Computed values

RPBE//rev-vdW-DF2 predicts that the reaction CCHCCCH(C)O* → CCHCC* + CCHO* on Ru(10-15) has a barrier height from the adsorbed reactant to the transition state of 0.53 eV.
r²SCAN+rVV10//rev-vdW-DF2 predicts that *Al(CH3)3F → *Al(CH3)2F + *CH3 on the Al-terminated (110) facet of Al3Ta (remark: the same calculation in rev-vdW-DF2 missed its lab check) has a barrier height from the adsorbed reactant to the transition state of 0.28 eV.
r²SCAN+rVV10//rev-vdW-DF2 predicts that *CH3CH → *CH3 + *CH on the Si-terminated (10-12) facet of NbSi2 (remark: the same calculation in rev-vdW-DF2 missed its lab check) has a barrier height from the adsorbed reactant to the transition state of 1.96 eV.
RPBE//rev-vdW-DF2 gives the reaction chain-C6* → 2 CCC* on Al/Ni-terminated NiAl(110) (chain-C6: a chain of bare carbon atoms) a barrier height from the adsorbed reactant to the transition state of 1.72 eV.
RPBE//rev-vdW-DF2 gives the reaction MoN* → Mo* + N* on Mo/N-terminated β-Mo2N(001) (remark: the saddle has no imaginary mode on a rigid slab; the barrier may be too low, as DFT didn't follow the whole path) a barrier height from the adsorbed reactant to the transition state of 1.15 eV.
rev-vdW-DF2 predicts that the reaction CCHCHCCCHCC* → CCHCHCCCHC* + C* on Ir(211) (remark: this method missed its lab check) has a barrier height from the adsorbed reactant to the transition state of 1.37 eV.
RPBE//rev-vdW-DF2 gives surface decomposition of SiBr2I2* to SiBr2I* + I* on the Si termination of TiSi2(111) in the C54 phase (remark: the reactant is unbound in this method, so this means little) a barrier height from the adsorbed reactant to the transition state of 0.31 eV.
optB88-vdW//rev-vdW-DF2 predicts that the reaction W((CH3)3CN)2(N(CH3)2)* → W((CH3)3CN)(N(CH3)2)* + (CH3)3CN* on W(110) (remark: the same calculation in rev-vdW-DF2 missed its lab check) has a barrier height from the adsorbed reactant to the transition state of 1.10 eV.
rev-vdW-DF2 gives the reaction Mo(PhEt)2* → Mo(PhEt)* + PhEt* on Mo(321) (PhEt: ethylbenzene) (remark: this method missed its lab check; the barrier may be too low, as DFT didn't follow the whole path) a barrier height from the adsorbed reactant to the transition state of 0.33 eV and a TS energy vs. gas-phase reactant of -5.42 eV.
RPBE//rev-vdW-DF2 predicts that *RuCl(CO)2 → *RuCl(CO) + *CO on the Al-terminated (100) facet of RuAl has a barrier height from the adsorbed reactant to the transition state of 1.88 eV.
RPBE//rev-vdW-DF2 gives the surface reaction Al(N(CH3)2)Cl(ads) → Al(N(CH3)2)(ads) + Cl(ads) on RhAl(110) with Al/Rh termination a barrier height from the adsorbed reactant to the transition state of 0.50 eV.
optB88-vdW//rev-vdW-DF2 gives the bond-breaking step that turns adsorbed TiHNCl into adsorbed TiHN plus chlorine adatom on N/Ti-terminated TiN(100) (remark: the same calculation in rev-vdW-DF2 missed its lab check) a barrier height from the adsorbed reactant to the transition state of 1.33 eV.
optB88-vdW//rev-vdW-DF2 predicts that CHC(CH)OH(ads) → CHCOH(ads) + CH(ads) on Ni(111) (remark: the same calculation in rev-vdW-DF2 missed its lab check; the barrier may be too low, as DFT didn't follow the whole path) has a barrier height from the adsorbed reactant to the transition state of 0.82 eV.
r²SCAN+rVV10//rev-vdW-DF2 gives the reaction SiHCH2CHCH2* → SiCH2CHCH2* + H* on Ni-terminated δ-Ni2Si(100) (axes b < a < c) (remark: the same calculation in rev-vdW-DF2 missed its lab check) a barrier height from the adsorbed reactant to the transition state of 0.28 eV.
RPBE//rev-vdW-DF2 gives the reaction AlH2Cl* → AlHCl* + H* on Al-terminated θ-CuAl2(001) a barrier height from the adsorbed reactant to the transition state of 0.24 eV and a TS energy vs. gas-phase reactant of -1.06 eV.
optB88-vdW//rev-vdW-DF2 predicts that the dissociation of CH3CH2CH2* into CH3CH2CH* and H* on the Si-terminated HfSi(210) surface (lattice parameters b < c < a) (remark: the same calculation in rev-vdW-DF2 missed its lab check) has a barrier height from the adsorbed reactant to the transition state of 0.78 eV.
rev-vdW-DF2 predicts that the reaction Ta(NH)Br4* → TaBr4* + NH* on N-terminated ε-TaN(10-11) (remark: this method missed its lab check; the barrier may be too low, as DFT didn't follow the whole path) has a barrier height from the adsorbed reactant to the transition state of 1.03 eV.
rev-vdW-DF2 gives SiBrCH3(ads) → CH3(ads) + SiBr(ads) on Si-terminated t-WSi2(112) (remark: this method missed its lab check; a much lower path may exist) a barrier height from the adsorbed reactant to the transition state of 1.31 eV.
optB88-vdW//rev-vdW-DF2 gives the reaction Hhfac* → hfac* + H* on Rh(211) (Hhfac: hexafluoroacetylacetone (enol), hfac: hexafluoroacetylacetonate) (remark: the same calculation in rev-vdW-DF2 missed its lab check) a barrier height from the adsorbed reactant to the transition state of 0.91 eV and a TS energy vs. gas-phase reactant of -1.33 eV.
RPBE//rev-vdW-DF2 gives the reaction cyclo[CH(SiI)CHCHCHCH]* → (Cp)* + SiI* on Sc/Si-terminated ScSi(010) (axes c < a < b) (remark: the path may rise further; a lower path, on which other bonds change too, may exist; the barrier may be far too high, as the path may not begin at the reactant's lowest pose; only an estimate, as no saddle converged) a barrier height from the adsorbed reactant to the transition state of 1.43 eV.
RPBE//rev-vdW-DF2 predicts that the fragmentation of the cyclic adsorbate C(CH2CH3)(SiH2)CHCHCHCH into ethyl-Cp and SiH2 adspecies on the silicon-terminated (111) facet of CoSi2 has a barrier height from the adsorbed reactant to the transition state of 0.50 eV.
optB88-vdW//rev-vdW-DF2 predicts that the reaction Ta(CH3)2Cl* → Ta(CH3)2* + Cl* on Si-terminated TaSi2(10-12) (remark: the same calculation in rev-vdW-DF2 missed its lab check; the surface itself rearranges) has a barrier height from the adsorbed reactant to the transition state of 0.65 eV.
rev-vdW-DF2 predicts that the reaction CoCl* → Co* + Cl* on Co/Si-terminated CoSi(100) (remark: this method missed its lab check) has a barrier height from the adsorbed reactant to the transition state of 0.80 eV.
RPBE//rev-vdW-DF2 gives the decomposition CHNH* → HCN* + H* over Al-terminated γ-TiAl(110) a barrier height from the adsorbed reactant to the transition state of 0.50 eV.
r²SCAN+rVV10//rev-vdW-DF2 predicts that the elementary step Al(CH3)2* → Al(CH3)* + CH3* on Al3Sc(111) with mixed Al/Sc termination (remark: the same calculation in rev-vdW-DF2 missed its lab check) has a barrier height from the adsorbed reactant to the transition state of 0.79 eV.
optB88-vdW//rev-vdW-DF2 gives CH3CH* → CH3C* + H* on the Si-terminated Mo5Si3(110) surface (remark: the same calculation in rev-vdW-DF2 missed its lab check) a barrier height from the adsorbed reactant to the transition state of 0.61 eV.
rev-vdW-DF2 predicts that the dissociation of CCHCHCHCHC* into CCHCHCHCC* and H* on the Si-terminated TiSi(210) surface (lattice parameters b < c < a) (remark: this method missed its lab check) has a barrier height from the adsorbed reactant to the transition state of 1.33 eV.
r²SCAN+rVV10//rev-vdW-DF2 predicts that the dissociation step C2H4(a) → 2 CH2(a) on IrSi(011) with an outermost Si layer (cell edges b < a < c) (remark: the same calculation in rev-vdW-DF2 missed its lab check) has a barrier height from the adsorbed reactant to the transition state of 1.63 eV and a TS energy vs. gas-phase reactant of 0.19 eV.
RPBE//rev-vdW-DF2 gives the AlH* → Al* + H* step on the (110) surface of CoAl with mixed Al/Co termination a barrier height from the adsorbed reactant to the transition state of 0.30 eV.